DFT results

With DFT-r2SCAN, we obtain for the Fe₄B(101) surface (space group P-42₁c, no. 114) a surface energy of 2.31 J/m². Calculations on the BiSnGa(103) surface (space group I4mm, no. 107) with RPBE yield a surface energy of 0.21 J/m². Calculations on the (001) surface of BaYZr3Os2SnS (space group P4/nmm) with DFT-r2SCAN yield a surface energy of 0.31 J/m². With DFT-r2SCAN, we obtain for the ReTa₂IrBi₁₂O₂₈(011) surface (space group P1, no. 1) (remark: may be polar) a surface energy of 0.66 J/m². Calculations on the Ba₃Si₂Te₆(10-14) surface (space group R-3c, no. 167) with DFT-r2SCAN yield a surface energy of 0.30 J/m². Calculations on the (010) surface of LiCaYMg3N4 (space group Pc) with r2SCAN+rVV10 yield a surface energy of 1.68 J/m². Calculations on the FeCo₂Si(221) surface (space group Cmcm, no. 63) with DFT-r2SCAN yield a surface energy of 2.25 J/m². Calculations on the BaSb₂Te₄(21-30) surface (space group P6₃mc, no. 186) with r2SCAN+rVV10 (remark: perhaps lowered by a distortion) yield a surface energy of 0.42 J/m². With r2SCAN+D4, we obtain for the LiBiO₄H₂(11-1) surface (space group P2₁/c, no. 14) a surface energy of 0.85 J/m². With DFT-r2SCAN, we obtain for the hexagonal diamond Si(10-12) surface a surface energy of 1.69 J/m². In experiments on Si (Fd-3m), the surface energy is 1.23 J/m² ({111} implied). Calculations on the ScB₄(111) surface (space group P4/mbm, no. 127) with DFT-r2SCAN yield a surface energy of 1.79 J/m². With r2SCAN+rVV10, we obtain for the (010) surface of InGa3Se5 (space group I212121) (remark: may be polar) a surface energy of 0.62 J/m². Calculations on the Ta₂CCl(0001) surface (space group R-3m, no. 166) with DFT-r2SCAN yield a surface energy of 0.04 J/m². Calculations on the ordered Ba₁.₅Sr₀.₅C₃(011) surface (space group P2₁, no. 4) with r2SCAN+rVV10 yield a surface energy of 0.63 J/m². With DFT-r2SCAN, we obtain for the (0001) surface of Ba23HgSb8(BO3)8 (space group P3m1) (remark: may be polar) a surface energy of 0.64 J/m². Calculations on the WNbB(101) surface (space group Cmcm, no. 63) with DFT-r2SCAN yield a surface energy of 3.30 J/m². Calculations on the Al₂Ni₆Nb₃(210) surface (space group Im-3m, no. 229) (treated as non-magnetic) with DFT-r2SCAN yield a surface energy of 2.54 J/m². Calculations on the ordered Mg₀.₅Zn₀.₅AlAsTe(001) surface (space group P-42₁m, no. 113) with DFT-r2SCAN yield a surface energy of 0.50 J/m². With r2SCAN+rVV10, we obtain for the (221) surface of Li3IrPd4Cd4In4 (space group P-43m) a surface energy of 1.26 J/m². Calculations on the Al₃LaTe₆(201) surface (space group P4/ncc, no. 130) with r2SCAN+rVV10 (remark: perhaps lowered by a distortion) yield a surface energy of 0.42 J/m². Calculations on the (101) surface of Pt2Zn (space group P2/m) with DFT-r2SCAN yield a surface energy of 1.52 J/m². Calculations on the LiSbTe₂(0001) surface (space group R-3m, no. 166) with r2SCAN+rVV10 yield a surface energy of 0.35 J/m². With DFT-r2SCAN, we obtain for the Cu₂Mg₃(111) surface (space group P4/mbm, no. 127) a surface energy of 1.09 J/m². With r2SCAN+rVV10, we obtain for the HgNa₄Te₂(100) surface (space group P4/mmm, no. 123) a surface energy of 0.33 J/m².